DFT results

[r2SCAN+rVV10] Y2TeSe2(0 1 1) slab (Immm, #71): ionization potential = 5.81 eV